Computed values

Task: estimate the DFT-r2SCAN result for N on C's site at the C core of the basal 90° Shockley partial in SiC in P63mc (4H polytype, Burgers vector 1/3⟨1-100⟩, line along ⟨11-20⟩, glide plane (0001), core structure: glide set, with the single-period reconstruction, one defect per 12.3 Å of line) (remark: this method missed its lab check in Si; the clean core has a lower form, which was corrected for).
Answer: segregation energy to the dislocation for charge state +1, sign chosen so that positive means attraction 0.53 eV